DFT results

formula & symmetry & method & remark & result & observed \\
\hline
Cu$_6$TiO$_8$ & I422 & r²SCAN+U & without scattering by spins & BTE-calculated LTC along the a axis at 300 K using r2SCAN+U 6.71 W/mK; r2SCAN+U phonon thermal conductivity in the b direction at 300 K from the Boltzmann transport equation 6.71 W/mK; c-axis lattice thermal conductivity at 300 K from the Boltzmann transport equation with r2SCAN+U 6.72 W/mK; phonon thermal conductivity κ$_{ph}$ in the direction where it is highest, from the Boltzmann equation with r2SCAN+U at 300 K 6.72 W/mK; average lattice thermal conductivity of the isotopically pure crystal at 300 K (BTE, r2SCAN+U) 6.83 W/mK & - \\
FeCrTeO$_6$ & P4$_2$nm & r²SCAN+U & without scattering by spins & BTE-calculated LTC along the a axis at 300 K using r2SCAN+U 23.76 W/mK; r2SCAN+U phonon thermal conductivity in the b direction at 300 K from the Boltzmann transport equation 23.76 W/mK; c-axis lattice thermal conductivity at 300 K from the Boltzmann transport equation with r2SCAN+U 26.92 W/mK; phonon thermal conductivity κ$_{ph}$ in the direction where it is highest, from the Boltzmann equation with r2SCAN+U at 300 K 26.92 W/mK; average lattice thermal conductivity of the isotopically pure crystal at 300 K (BTE, r2SCAN+U) 25.30 W/mK & - \\
NiSnF$_4$ & P$\bar{1}$ & r²SCAN+U & without scattering by spins & BTE-calculated LTC along the a axis at 300 K using r2SCAN+U 1.60 W/mK; r2SCAN+U phonon thermal conductivity in the b direction at 300 K from the Boltzmann transport equation 1.52 W/mK; c-axis lattice thermal conductivity at 300 K from the Boltzmann transport equation with r2SCAN+U 1.32 W/mK; phonon thermal conductivity κ$_{ph}$ in the direction where it is highest, from the Boltzmann equation with r2SCAN+U at 300 K 1.63 W/mK; average lattice thermal conductivity of the isotopically pure crystal at 300 K (BTE, r2SCAN+U) 1.44 W/mK & - \\
Ag2ZnMnO4 & P2/m & r²SCAN+U & without scattering by spins & BTE-calculated LTC along the a axis at 300 K using r2SCAN+U 7.34 W/mK; r2SCAN+U phonon thermal conductivity in the b direction at 300 K from the Boltzmann transport equation 13.60 W/mK; c-axis lattice thermal conductivity at 300 K from the Boltzmann transport equation with r2SCAN+U 19.36 W/mK; phonon thermal conductivity κ$_{ph}$ in the direction where it is highest, from the Boltzmann equation with r2SCAN+U at 300 K 20.10 W/mK; average lattice thermal conductivity of the isotopically pure crystal at 300 K (BTE, r2SCAN+U) 13.85 W/mK & - \\
Cu$_{11}$O$_2$(AsO$_4$)$_6$ & P$\bar{1}$ & r²SCAN+U & without scattering by spins & BTE-calculated LTC along the a axis at 300 K using r2SCAN+U 1.87 W/mK; r2SCAN+U phonon thermal conductivity in the b direction at 300 K from the Boltzmann transport equation 1.79 W/mK; c-axis lattice thermal conductivity at 300 K from the Boltzmann transport equation with r2SCAN+U 2.12 W/mK; phonon thermal conductivity κ$_{ph}$ in the direction where it is highest, from the Boltzmann equation with r2SCAN+U at 300 K 2.12 W/mK; average lattice thermal conductivity of the isotopically pure crystal at 300 K (BTE, r2SCAN+U) 1.92 W/mK & - \\
Ba$_3$SrY$_8$Cu$_4$O$_{20}$ & Pm & r²SCAN+U & without scattering by spins & BTE-calculated LTC along the a axis at 300 K using r2SCAN+U 1.38 W/mK; r2SCAN+U phonon thermal conductivity in the b direction at 300 K from the Boltzmann transport equation 2.26 W/mK; c-axis lattice thermal conductivity at 300 K from the Boltzmann transport equation with r2SCAN+U 1.69 W/mK; phonon thermal conductivity κ$_{ph}$ in the direction where it is highest, from the Boltzmann equation with r2SCAN+U at 300 K 2.26 W/mK; average lattice thermal conductivity of the isotopically pure crystal at 300 K (BTE, r2SCAN+U) 1.78 W/mK & - \\
VB$_2$O$_4$ & C2/c & r²SCAN+U+rVV10 & without scattering by spins & BTE-calculated LTC along the a axis at 300 K using r2SCAN+U 40.95 W/mK; r2SCAN+U phonon thermal conductivity in the b direction at 300 K from the Boltzmann transport equation 43.58 W/mK; c-axis lattice thermal conductivity at 300 K from the Boltzmann transport equation with r2SCAN+U 54.87 W/mK; average lattice thermal conductivity of the isotopically pure crystal at 300 K (BTE, r2SCAN+U) 46.21 W/mK; phonon thermal conductivity κ$_{ph}$ in the direction where it is highest, from the Boltzmann equation with r2SCAN+U at 300 K 54.94 W/mK & - \\
cubic NiO & - & r²SCAN+U & without scattering by spins & BTE-calculated LTC along the a axis at 300 K using r2SCAN+U 41.95 W/mK; r2SCAN+U phonon thermal conductivity in the b direction at 300 K from the Boltzmann transport equation 41.95 W/mK; c-axis lattice thermal conductivity at 300 K from the Boltzmann transport equation with r2SCAN+U 41.95 W/mK; phonon thermal conductivity κ$_{ph}$ in the direction where it is highest, from the Boltzmann equation with r2SCAN+U at 300 K 41.95 W/mK; average lattice thermal conductivity of the isotopically pure crystal at 300 K (BTE, r2SCAN+U) 43.63 W/mK & thermal conductivity 0.37 W/(cm K), or 37 W/(m K) (single crystal, 310 K) \\
layered LiCrO$_2$ & - & r²SCAN+U & without scattering by spins & BTE-calculated LTC along the a axis at 300 K using r2SCAN+U 20.25 W/mK; r2SCAN+U phonon thermal conductivity in the b direction at 300 K from the Boltzmann transport equation 20.25 W/mK; c-axis lattice thermal conductivity at 300 K from the Boltzmann transport equation with r2SCAN+U 5.29 W/mK; phonon thermal conductivity κ$_{ph}$ in the direction where it is highest, from the Boltzmann equation with r2SCAN+U at 300 K 20.25 W/mK; average lattice thermal conductivity of the isotopically pure crystal at 300 K (BTE, r2SCAN+U) 15.52 W/mK & - \\
ZrGeO$_3$ & R$\bar{3}$ & r²SCAN+U+rVV10 & - & BTE-calculated LTC along the a axis at 300 K using r2SCAN+U 8.44 W/mK; r2SCAN+U phonon thermal conductivity in the b direction at 300 K from the Boltzmann transport equation 8.44 W/mK; c-axis lattice thermal conductivity at 300 K from the Boltzmann transport equation with r2SCAN+U 2.25 W/mK; 4-phonon to total scattering rate ratio τ$_{4ph}$⁻¹/τ$_{tot}$⁻¹ for heat-carrying modes (phonon BTE, r2SCAN+U, 300 K) 5.8 %; r2SCAN+U BTE phonon MFP at 50% thermal conductivity accumulation at 300 K 58.3 nm; average lattice thermal conductivity of the isotopically pure crystal at 300 K (BTE, r2SCAN+U) 6.44 W/mK & - \\
Mn$_5$Fe$_4$O$_{12}$ & P$\bar{1}$ & r²SCAN+U & without scattering by spins & BTE-calculated LTC along the a axis at 300 K using r2SCAN+U 12.35 W/mK; r2SCAN+U phonon thermal conductivity in the b direction at 300 K from the Boltzmann transport equation 11.27 W/mK; c-axis lattice thermal conductivity at 300 K from the Boltzmann transport equation with r2SCAN+U 12.43 W/mK; phonon thermal conductivity κ$_{ph}$ in the direction where it is highest, from the Boltzmann equation with r2SCAN+U at 300 K 12.95 W/mK; average lattice thermal conductivity of the isotopically pure crystal at 300 K (BTE, r2SCAN+U) 11.94 W/mK & - \\
Ca$_3$MgFe$_2$(CO$_3$)$_6$ & P$\bar{1}$ & r²SCAN+U & without scattering by spins & BTE-calculated LTC along the a axis at 300 K using r2SCAN+U 4.21 W/mK; r2SCAN+U phonon thermal conductivity in the b direction at 300 K from the Boltzmann transport equation 4.14 W/mK; c-axis lattice thermal conductivity at 300 K from the Boltzmann transport equation with r2SCAN+U 3.37 W/mK; phonon thermal conductivity κ$_{ph}$ in the direction where it is highest, from the Boltzmann equation with r2SCAN+U at 300 K 4.29 W/mK; average lattice thermal conductivity of the isotopically pure crystal at 300 K (BTE, r2SCAN+U) 3.86 W/mK & - \\
delafossite CuRhO2 & R-3m & r²SCAN+U & - & BTE-calculated LTC along the a axis at 300 K using r2SCAN+U 72.91 W/mK; r2SCAN+U phonon thermal conductivity in the b direction at 300 K from the Boltzmann transport equation 72.91 W/mK; c-axis lattice thermal conductivity at 300 K from the Boltzmann transport equation with r2SCAN+U 64.20 W/mK; phonon thermal conductivity κ$_{ph}$ in the direction where it is highest, from the Boltzmann equation with r2SCAN+U at 300 K 72.91 W/mK; r2SCAN+U BTE phonon MFP at 50% thermal conductivity accumulation at 300 K 78.2 nm; average lattice thermal conductivity of the isotopically pure crystal at 300 K (BTE, r2SCAN+U) 71.71 W/mK & - \\
Ba$_2$CuScO$_4$ & P4/mmm & r²SCAN+U & - & BTE-calculated LTC along the a axis at 300 K using r2SCAN+U 4.35 W/mK; r2SCAN+U phonon thermal conductivity in the b direction at 300 K from the Boltzmann transport equation 4.35 W/mK; c-axis lattice thermal conductivity at 300 K from the Boltzmann transport equation with r2SCAN+U 3.40 W/mK; phonon thermal conductivity κ$_{ph}$ in the direction where it is highest, from the Boltzmann equation with r2SCAN+U at 300 K 4.35 W/mK; r2SCAN+U BTE phonon MFP at 50% thermal conductivity accumulation at 300 K 10.4 nm; average lattice thermal conductivity of the isotopically pure crystal at 300 K (BTE, r2SCAN+U) 4.04 W/mK & - \\
spinel Ni$_2$GeO$_4$ & - & r²SCAN+U & without scattering by spins & BTE-calculated LTC along the a axis at 300 K using r2SCAN+U 37.18 W/mK; r2SCAN+U phonon thermal conductivity in the b direction at 300 K from the Boltzmann transport equation 37.18 W/mK; c-axis lattice thermal conductivity at 300 K from the Boltzmann transport equation with r2SCAN+U 37.18 W/mK; phonon thermal conductivity κ$_{ph}$ in the direction where it is highest, from the Boltzmann equation with r2SCAN+U at 300 K 37.18 W/mK; average lattice thermal conductivity of the isotopically pure crystal at 300 K (BTE, r2SCAN+U) 38.44 W/mK & - \\
tetragonal perovskite PbVO$_3$ & - & r²SCAN+U & without scattering by spins & BTE-calculated LTC along the a axis at 300 K using r2SCAN+U 13.13 W/mK; r2SCAN+U phonon thermal conductivity in the b direction at 300 K from the Boltzmann transport equation 13.13 W/mK; c-axis lattice thermal conductivity at 300 K from the Boltzmann transport equation with r2SCAN+U 7.83 W/mK; phonon thermal conductivity κ$_{ph}$ in the direction where it is highest, from the Boltzmann equation with r2SCAN+U at 300 K 13.13 W/mK; average lattice thermal conductivity of the isotopically pure crystal at 300 K (BTE, r2SCAN+U) 11.40 W/mK & - \\
Mg30MnVO32 & P4/mmm & r²SCAN+U & without scattering by spins & BTE-calculated LTC along the a axis at 300 K using r2SCAN+U 32.18 W/mK; r2SCAN+U phonon thermal conductivity in the b direction at 300 K from the Boltzmann transport equation 32.18 W/mK; c-axis lattice thermal conductivity at 300 K from the Boltzmann transport equation with r2SCAN+U 32.23 W/mK; phonon thermal conductivity κ$_{ph}$ in the direction where it is highest, from the Boltzmann equation with r2SCAN+U at 300 K 32.23 W/mK; average lattice thermal conductivity of the isotopically pure crystal at 300 K (BTE, r2SCAN+U) 33.47 W/mK & - \\
Fe$_2$P$_2$O$_7$ & P2$_1$/c & r²SCAN+U & without scattering by spins & BTE-calculated LTC along the a axis at 300 K using r2SCAN+U 3.30 W/mK; r2SCAN+U phonon thermal conductivity in the b direction at 300 K from the Boltzmann transport equation 2.62 W/mK; c-axis lattice thermal conductivity at 300 K from the Boltzmann transport equation with r2SCAN+U 3.22 W/mK; phonon thermal conductivity κ$_{ph}$ in the direction where it is highest, from the Boltzmann equation with r2SCAN+U at 300 K 3.49 W/mK; average lattice thermal conductivity of the isotopically pure crystal at 300 K (BTE, r2SCAN+U) 2.95 W/mK & - \\
LiV$_4$O$_{10}$ & P1 & r²SCAN+U & without scattering by spins & BTE-calculated LTC along the a axis at 300 K using r2SCAN+U 1.71 W/mK; r2SCAN+U phonon thermal conductivity in the b direction at 300 K from the Boltzmann transport equation 2.27 W/mK; c-axis lattice thermal conductivity at 300 K from the Boltzmann transport equation with r2SCAN+U 1.24 W/mK; phonon thermal conductivity κ$_{ph}$ in the direction where it is highest, from the Boltzmann equation with r2SCAN+U at 300 K 2.28 W/mK; average lattice thermal conductivity of the isotopically pure crystal at 300 K (BTE, r2SCAN+U) 1.58 W/mK & - \\
gamma-Fe$_2$WO$_6$ & - & r²SCAN+U & without scattering by spins & BTE-calculated LTC along the a axis at 300 K using r2SCAN+U 4.87 W/mK; r2SCAN+U phonon thermal conductivity in the b direction at 300 K from the Boltzmann transport equation 3.51 W/mK; c-axis lattice thermal conductivity at 300 K from the Boltzmann transport equation with r2SCAN+U 6.21 W/mK; phonon thermal conductivity κ$_{ph}$ in the direction where it is highest, from the Boltzmann equation with r2SCAN+U at 300 K 6.21 W/mK; average lattice thermal conductivity of the isotopically pure crystal at 300 K (BTE, r2SCAN+U) 4.89 W/mK & - \\
LiNi$_3$O$_4$ & C2/m & r²SCAN+U & without scattering by spins & BTE-calculated LTC along the a axis at 300 K using r2SCAN+U 9.90 W/mK; r2SCAN+U phonon thermal conductivity in the b direction at 300 K from the Boltzmann transport equation 11.04 W/mK; c-axis lattice thermal conductivity at 300 K from the Boltzmann transport equation with r2SCAN+U 11.85 W/mK; phonon thermal conductivity κ$_{ph}$ in the direction where it is highest, from the Boltzmann equation with r2SCAN+U at 300 K 12.12 W/mK; average lattice thermal conductivity of the isotopically pure crystal at 300 K (BTE, r2SCAN+U) 10.98 W/mK & - \\
Mg$_2$VO$_3$ & P$\bar{3}$m1 & r²SCAN+U & without scattering by spins & BTE-calculated LTC along the a axis at 300 K using r2SCAN+U 34.09 W/mK; r2SCAN+U phonon thermal conductivity in the b direction at 300 K from the Boltzmann transport equation 34.09 W/mK; c-axis lattice thermal conductivity at 300 K from the Boltzmann transport equation with r2SCAN+U 24.99 W/mK; phonon thermal conductivity κ$_{ph}$ in the direction where it is highest, from the Boltzmann equation with r2SCAN+U at 300 K 34.09 W/mK; average lattice thermal conductivity of the isotopically pure crystal at 300 K (BTE, r2SCAN+U) 33.40 W/mK & - \\
Ni$_4$Ta$_2$O$_9$ & P$\bar{3}$c1 & r²SCAN+U & without scattering by spins & BTE-calculated LTC along the a axis at 300 K using r2SCAN+U 8.20 W/mK; r2SCAN+U phonon thermal conductivity in the b direction at 300 K from the Boltzmann transport equation 8.20 W/mK; c-axis lattice thermal conductivity at 300 K from the Boltzmann transport equation with r2SCAN+U 8.18 W/mK; phonon thermal conductivity κ$_{ph}$ in the direction where it is highest, from the Boltzmann equation with r2SCAN+U at 300 K 8.20 W/mK; average lattice thermal conductivity of the isotopically pure crystal at 300 K (BTE, r2SCAN+U) 8.27 W/mK & - \\
Fe2Ga2Sb2O9 & Pbam & r²SCAN+U & without scattering by spins & BTE-calculated LTC along the a axis at 300 K using r2SCAN+U 3.61 W/mK; r2SCAN+U phonon thermal conductivity in the b direction at 300 K from the Boltzmann transport equation 3.81 W/mK; c-axis lattice thermal conductivity at 300 K from the Boltzmann transport equation with r2SCAN+U 4.59 W/mK; phonon thermal conductivity κ$_{ph}$ in the direction where it is highest, from the Boltzmann equation with r2SCAN+U at 300 K 4.59 W/mK; average lattice thermal conductivity of the isotopically pure crystal at 300 K (BTE, r2SCAN+U) 4.03 W/mK & - \\
Cu2CoO4 & Fd-3m & r²SCAN+U & without scattering by electrons or spins & BTE-calculated LTC along the a axis at 300 K using r2SCAN+U 40.15 W/mK; r2SCAN+U phonon thermal conductivity in the b direction at 300 K from the Boltzmann transport equation 40.15 W/mK; c-axis lattice thermal conductivity at 300 K from the Boltzmann transport equation with r2SCAN+U 40.15 W/mK; phonon thermal conductivity κ$_{ph}$ in the direction where it is highest, from the Boltzmann equation with r2SCAN+U at 300 K 40.15 W/mK; average lattice thermal conductivity of the isotopically pure crystal at 300 K (BTE, r2SCAN+U) 40.57 W/mK & - \\
Cu$_{11}$Ta$_6$O$_{26}$ & P$\bar{1}$ & r²SCAN+U & without scattering by spins & BTE-calculated LTC along the a axis at 300 K using r2SCAN+U 2.73 W/mK; r2SCAN+U phonon thermal conductivity in the b direction at 300 K from the Boltzmann transport equation 2.21 W/mK; c-axis lattice thermal conductivity at 300 K from the Boltzmann transport equation with r2SCAN+U 2.96 W/mK; phonon thermal conductivity κ$_{ph}$ in the direction where it is highest, from the Boltzmann equation with r2SCAN+U at 300 K 3.00 W/mK; average lattice thermal conductivity of the isotopically pure crystal at 300 K (BTE, r2SCAN+U) 2.61 W/mK & - \\
Cu$_2$WO$_5$ & C2/m & r²SCAN+U & without scattering by spins & BTE-calculated LTC along the a axis at 300 K using r2SCAN+U 1.93 W/mK; r2SCAN+U phonon thermal conductivity in the b direction at 300 K from the Boltzmann transport equation 1.24 W/mK; c-axis lattice thermal conductivity at 300 K from the Boltzmann transport equation with r2SCAN+U 1.24 W/mK; phonon thermal conductivity κ$_{ph}$ in the direction where it is highest, from the Boltzmann equation with r2SCAN+U at 300 K 2.83 W/mK; average lattice thermal conductivity of the isotopically pure crystal at 300 K (BTE, r2SCAN+U) 1.73 W/mK & - \\
Zn$_2$Al$_3$CrO$_8$ & R$\bar{3}$m & r²SCAN+U & without scattering by spins & BTE-calculated LTC along the a axis at 300 K using r2SCAN+U 30.24 W/mK; r2SCAN+U phonon thermal conductivity in the b direction at 300 K from the Boltzmann transport equation 30.24 W/mK; c-axis lattice thermal conductivity at 300 K from the Boltzmann transport equation with r2SCAN+U 34.70 W/mK; phonon thermal conductivity κ$_{ph}$ in the direction where it is highest, from the Boltzmann equation with r2SCAN+U at 300 K 34.70 W/mK; average lattice thermal conductivity of the isotopically pure crystal at 300 K (BTE, r2SCAN+U) 32.78 W/mK & - \\
CuAu$_2$RuO$_4$ & P2/m & r²SCAN+U & without scattering by electrons or spins; metallic, and in good metals electrons carry most of the heat; the lattice part leaves out scattering by electrons, so may be too high & BTE-calculated LTC along the a axis at 300 K using r2SCAN+U 3.92 W/mK; r2SCAN+U phonon thermal conductivity in the b direction at 300 K from the Boltzmann transport equation 6.53 W/mK; c-axis lattice thermal conductivity at 300 K from the Boltzmann transport equation with r2SCAN+U 9.77 W/mK; phonon thermal conductivity κ$_{ph}$ in the direction where it is highest, from the Boltzmann equation with r2SCAN+U at 300 K 10.09 W/mK; average lattice thermal conductivity of the isotopically pure crystal at 300 K (BTE, r2SCAN+U) 6.90 W/mK & - \\
CuAl2O4 & I41/amd & r²SCAN+U & without scattering by spins & BTE-calculated LTC along the a axis at 300 K using r2SCAN+U 5.99 W/mK; r2SCAN+U phonon thermal conductivity in the b direction at 300 K from the Boltzmann transport equation 5.99 W/mK; c-axis lattice thermal conductivity at 300 K from the Boltzmann transport equation with r2SCAN+U 6.78 W/mK; phonon thermal conductivity κ$_{ph}$ in the direction where it is highest, from the Boltzmann equation with r2SCAN+U at 300 K 6.78 W/mK; average lattice thermal conductivity of the isotopically pure crystal at 300 K (BTE, r2SCAN+U) 6.27 W/mK & - \\
Sr$_2$Co(SO$_3$)$_3$ & P$\bar{1}$ & r²SCAN+U & without scattering by spins & BTE-calculated LTC along the a axis at 300 K using r2SCAN+U 1.34 W/mK; r2SCAN+U phonon thermal conductivity in the b direction at 300 K from the Boltzmann transport equation 1.03 W/mK; c-axis lattice thermal conductivity at 300 K from the Boltzmann transport equation with r2SCAN+U 1.46 W/mK; phonon thermal conductivity κ$_{ph}$ in the direction where it is highest, from the Boltzmann equation with r2SCAN+U at 300 K 1.55 W/mK; average lattice thermal conductivity of the isotopically pure crystal at 300 K (BTE, r2SCAN+U) 1.30 W/mK & - \\
Cu$_2$CoSiO$_5$ & C2/m & r²SCAN+U & without scattering by spins & BTE-calculated LTC along the a axis at 300 K using r2SCAN+U 3.68 W/mK; r2SCAN+U phonon thermal conductivity in the b direction at 300 K from the Boltzmann transport equation 3.22 W/mK; c-axis lattice thermal conductivity at 300 K from the Boltzmann transport equation with r2SCAN+U 5.35 W/mK; phonon thermal conductivity κ$_{ph}$ in the direction where it is highest, from the Boltzmann equation with r2SCAN+U at 300 K 5.49 W/mK; average lattice thermal conductivity of the isotopically pure crystal at 300 K (BTE, r2SCAN+U) 3.70 W/mK & - \\